First-principles data

gas-phase reaction BH3(NH3) → BH3 + NH3 by ωB97M-V//PBE0-D3(BJ) (remark: this method missed its lab check) → bond dissociation energy at 298 K (as an enthalpy) 117.4 kJ/mol, G(products) − G(reactants) at 298 K and 1 bar 75 kJ/mol, G(products) − G(reactants) at 500 K and 1 bar 46 kJ/mol, G(products) − G(reactants) at 700 K and 1 bar 17 kJ/mol
gas-phase reaction In(NMe2)2(OiPr) → In(NMe2)2 + OiPr by CCSD(T)//PBE0-D3(BJ) (remark: not checked against measurements; the program warned about an electronic state) → bond dissociation energy at 298 K (as an enthalpy) 314.2 kJ/mol
gas-phase reaction GeMe3(CF3) → GeMe2(CF3) + Me by CCSD(T)//PBE0-D3(BJ) → bond dissociation energy at 298 K (as an enthalpy) 345.3 kJ/mol
the gas-phase reaction Zr(CF3)Cl3 → ZrCl3 + CF3 by ωB97M-V//PBE0-D3(BJ) (remark: not checked against measurements) → bond dissociation energy at 298 K (as an enthalpy) 271.6 kJ/mol, G(products) − G(reactants) at 298 K and 1 bar 221 kJ/mol, G(products) − G(reactants) at 500 K and 1 bar 185 kJ/mol, G(products) − G(reactants) at 700 K and 1 bar 149 kJ/mol
gas-phase reaction InMe2(NH2) → InMe2 + NH2 by ωB97M(2)//PBE0-D3(BJ) (remark: not checked against measurements) → bond dissociation energy at 298 K (as an enthalpy) 327.9 kJ/mol
gas-phase reaction Pb(OH)3 → Pb(OH)2 + OH by ωB97M(2)//PBE0-D3(BJ) (remark: not checked against measurements) → bond dissociation energy at 298 K (as an enthalpy) 86.6 kJ/mol
the gas-phase reaction SbCl3(NH2Me) → SbCl3 + MeNH2 by CCSD(T)//PBE0-D3(BJ) (remark: not checked against measurements) → bond dissociation energy at 298 K (as an enthalpy) 50.1 kJ/mol
gas-phase reaction SiF4(C2H4) → SiF4 + C2H4 by ωB97M-V//PBE0-D3(BJ) (remark: not checked against measurements; a ligand is only loosely held) → bond dissociation energy at 298 K (as an enthalpy) 5.4 kJ/mol, G(products) − G(reactants) at 298 K and 1 bar -22 kJ/mol, G(products) − G(reactants) at 500 K and 1 bar -44 kJ/mol, G(products) − G(reactants) at 700 K and 1 bar -67 kJ/mol
gas-phase reaction GeH3(CF3) → GeH2(CF3) + H by ωB97M-V//PBE0-D3(BJ) → bond dissociation energy at 298 K (as an enthalpy) 354.5 kJ/mol, G(products) − G(reactants) at 298 K and 1 bar 316 kJ/mol, G(products) − G(reactants) at 500 K and 1 bar 290 kJ/mol, G(products) − G(reactants) at 700 K and 1 bar 263 kJ/mol
gas-phase reaction TaF4(NH2) → TaF3(NH2) + F by ωB97M-V//PBE0-D3(BJ) in PySCF → bond dissociation energy at 298 K (as an enthalpy) 601.5 kJ/mol
the gas-phase reaction TiCl4(SMe2) → TiCl4 + Me2S by r2SCAN-D4//PBE0-D3(BJ) (remark: not checked against measurements) → bond dissociation energy at 298 K (as an enthalpy) 50.1 kJ/mol
the gas-phase reaction BH2(iBu) → BH2 + iBu by PBE0-D3(BJ) (remark: not checked against measurements) → bond dissociation energy at 298 K (as an enthalpy) 422.4 kJ/mol, ΔS of reaction at T = 298 K and p = 1 bar 166 J/(mol K)